formula, space group, functional, result
La₄AsS₃, I4/mmm, r2SCAN+rVV10, La 5d PDOS at EF (states/eV/La atom) 0.70; La 4f PDOS at EF (states/eV/La atom) 0.16; As 4s PDOS at EF (states/eV/As atom) 0.003; As 4p PDOS at EF (states/eV/As atom) 0.11; S 3p PDOS at EF (states/eV/S atom) 0.055
CuTe2, Pa-3, DFT (r2SCAN), Drude plasma energy ħΩ_p 3.26 eV; √⟨v_F²⟩ 4.10 ×10⁵ m/s; product of resistivity and mean free path 20.3 ×10⁻¹⁶ Ω m²
NaAg₂ICl₆, P1, r2SCAN+rVV10, magnitude of the I quadrupole coupling constant 2844 MHz; highest nuclear quadrupole resonance frequency of iodine 852 MHz
AlSn₄, P2/c, DFT (r2SCAN), D(EF) 0.46 per eV per atom
TlI₂Br₆, C2/c, r2SCAN+rVV10, Fermi-level DOS including spin-orbit effects 0.33 per eV per atom
KTlWF₆, P3̄1c, r2SCAN+U, W–F nearest-neighbor distance 1.98 Å; K–F nearest-neighbor distance 2.67 Å; Tl–F nearest-neighbor distance 2.79 Å
ordered Ba₀.₇₅Sr₀.₂₅Pt₂, R3m, DFT (r2SCAN), C11 183 GPa; C12 89.5 GPa; C13 85.0 GPa; C33 187 GPa; C44 42.5 GPa; C14 -6.5 GPa
Cs2Cu2NbTe4, C222, r2SCAN+rVV10, Vzz at the Cs nucleus -5.23 ×10²¹ V/m²; Cs-site field-gradient asymmetry parameter 0.08; magnitude of the Cs quadrupole coupling constant 0.434 MHz; highest nuclear quadrupole resonance frequency of cesium 0.093 MHz; Vzz at the Nb nucleus -6.19 ×10²¹ V/m²; Nb-site field-gradient asymmetry parameter 0.26
CaZn₂Sn₂, C2/m, DFT (r2SCAN), ε2^inter(3 eV) 24; ε2^inter(5 eV) 5.0
ScMgSn, Pnma, DFT (r2SCAN), average Bader volume of Sc 14.3 Å³; average Bader volume of Mg 7.4 Å³; average Bader volume of Sn 46.9 Å³
C₁₀H₁₆N₂O₇, P1, r2SCAN+rVV10, mean atoms-in-molecules (AIM) charge on C 0.61 e; mean atoms-in-molecules (AIM) charge on H 0.33 e; mean atoms-in-molecules (AIM) charge on O -1.24 e; mean atoms-in-molecules (AIM) charge on N -1.35 e
TlPr(SeO3)2, C2/c, DFT (r2SCAN), Se–O nearest-neighbor distance 1.69 Å; Pr–O nearest-neighbor distance 2.46 Å; Tl–O nearest-neighbor distance 2.78 Å
LaRh3Pt2, P6/mmm, DFT (r2SCAN), ΔHf -0.6 eV/atom
Ca₂Ti₇O₁₆, R3̄, r2SCAN shifted to the HSE06 gap, ordinary refractive index at 589 nm 2.38; refractive index nc at 589 nm 2.48
RhPtGa₃, Immm, DFT (r2SCAN), volume-normalized absorption cross section of a small nanosphere in water (400–700 nm) 16 μm²/μm³; volume-normalized absorption cross section of a small nanosphere in water (700–1350 nm) 4.7 μm²/μm³
NbRuGe, Pnma, DFT (r2SCAN), mean atoms-in-molecules (AIM) charge on Nb 1.23 e; mean atoms-in-molecules (AIM) charge on Ru -0.75 e; mean atoms-in-molecules (AIM) charge on Ge -0.48 e
NbVGaC, P6̄m2, DFT (r2SCAN), worst-axis ρ0λ 50.0 ×10⁻¹⁶ Ω m²
CsCrUO6, P21/c, r2SCAN+U, max. atomic-sphere spin moment ms 0.80 μ_B; average spin splitting within 1 eV below the valence band maximum 0.010 eV; mean spin-splitting energy over the first 1 eV of the unoccupied bands 0.007 eV; energy by which the best altermagnetic configuration is favored over the best non-altermagnetic one 0.0 meV per magnetic atom
C₆H₁₂N₂O₈, P2₁/c, r2SCAN+rVV10, electron effective mass mn* (density of states) 8.5 m_e; effective density of states in the conduction band at 300 K 6.2e+20 per cm³; ΔE to next CB 0.00 eV; effective mass (holes) 42 m_e; hole DOS mass mdh 23 m_e; 300 K effective density of valence-band states NV 2.8e+21 per cm³
Zr4Co3Ga16, P4/mmm, DFT (r2SCAN), ΔHf -0.4 eV/atom
Ca₃FeN₃, P6₃/m, DFT (r2SCAN), logarithmic derivative of the magnetic moment with respect to volume 0.27; bulk modulus 84.0 GPa
C₁₄H₂₈CuN₂O₁₂S₂, P1̄, r2SCAN+rVV10, magnitude of the Cu quadrupole coupling constant 87.3 MHz; highest nuclear quadrupole resonance frequency of copper 43.7 MHz; Vzz at the S nucleus 1.86 ×10²¹ V/m²; S-site field-gradient asymmetry parameter 0.28; magnitude of the S quadrupole coupling constant 3.12 MHz; highest nuclear quadrupole resonance frequency of sulfur 1.58 MHz
C₁₅H₁₇O₄P, P2₁, r2SCAN+rVV10, electron effective mass along a 1.5 m_e; electron effective mass along b 7.3 m_e
Na₅BiTe₄, Immm, r2SCAN+rVV10 shifted to the HSE06 gap, computed E_onset − Eg 0.53 eV; direct-transition absorption onset at α = 10 × 10⁴ cm⁻¹ 2.41 eV; direct absorption coefficient at 589 nm 3.3 per μm; theoretical maximum power conversion efficiency of a 0.5 μm thick solar cell from direct absorption 15.5 %
RbInCl2F2, P4/mmm, r2SCAN+rVV10, In–F nearest-neighbor distance 2.09 Å; In–Cl nearest-neighbor distance 2.47 Å; Rb–Cl nearest-neighbor distance 3.38 Å
SrCaNi4, F-43m, DFT (r2SCAN), C11 132 GPa; C12 70.2 GPa; C44 42.6 GPa
Ni2FeAl, Fm-3m, DFT (r2SCAN), volume-normalized absorption cross section of a small nanosphere in water (400–700 nm) 14 μm²/μm³; volume-normalized absorption cross section of a small nanosphere in water (700–1350 nm) 9.1 μm²/μm³
CaLaCu₂, Amm2, DFT (r2SCAN), ΔHf -0.1 eV/atom
BS (boron monosulfide), P3̄m1, r2SCAN+rVV10, B 2p orbital occupancy per atom 2.3; S 3p orbital occupancy per atom 4.1; barycentre of the filled part of the S 3p band referenced to the valence band edge Ev -4.91 eV
PbAl₂GeO₆, C2/c, DFT (r2SCAN), Pb 6s orbital occupancy per atom 1.9; barycentre of the filled part of the Pb 6s band referenced to the valence band edge Ev -5.13 eV; Pb 6p orbital occupancy per atom 0.8; barycentre of the filled part of the Pb 6p band referenced to the valence band edge Ev -2.63 eV; Al 3p orbital occupancy per atom 0.7; barycentre of the filled part of the Al 3p band referenced to the valence band edge Ev -3.49 eV
CuSn₃As₄, Pmn2₁, r2SCAN+rVV10, Vzz at the Cu nucleus -1.54 ×10²¹ V/m²; Cu-site field-gradient asymmetry parameter 0.40; magnitude of the Cu quadrupole coupling constant 8.22 MHz; highest nuclear quadrupole resonance frequency of copper 4.22 MHz
Ta6Mo5Au, Immm, DFT (r2SCAN), mean atoms-in-molecules (AIM) charge on Ta 0.72 e; mean atoms-in-molecules (AIM) charge on Mo -0.54 e; mean atoms-in-molecules (AIM) charge on Au -1.57 e